Computed values

compound & symmetry & system & functional & remark & result \\
\hline
zinc-blende BP & F-43m & Li on B's site & r2SCAN with HSE06 band edges & - & no-phonon line energy for electron trapping by the defect in charge state 0 1.18 eV; reorganization energy for electron capture by the q = 0 defect 0.11 eV; avg. phonon energy (e⁻ capture at q = 0) 82 meV; lower bound on the electron–phonon coupling strength (Huang–Rhys S) for electron capture at defect charge 0 1.3; configuration-coordinate crossing-point barrier for electron capture by the 0 charge state 2.66 eV; emission bandwidth at room temperature for electron capture by a center of charge 0 0.23 eV \\
Al$_{2}$SbAs & P$\bar{4}$m2 & point defect Cu$_{Al}$, ordered phase of the alloy & DD-RSH-CAM & this method missed its lab check on levels & no-phonon line energy for electron trapping by the defect in charge state -1 0.44 eV; reorganization energy for electron capture by the q = -1 defect 0.16 eV; avg. phonon energy (e⁻ capture at q = -1) 34 meV; lower bound on the electron–phonon coupling strength (Huang–Rhys S) for electron capture at defect charge -1 4.9; configuration-coordinate crossing-point barrier for electron capture by the -1 charge state 0.11 eV; emission peak energy for radiative electron capture in charge state -1 0.27 eV \\